HISS predicts that Ra2ZnTeO6 (Fm-3m) has a computed band gap E_g of 3.6 eV.
HISS+SOC predicts that InAl4Sb3As2 (R3m) has a computed band gap E_g of 1.2 eV.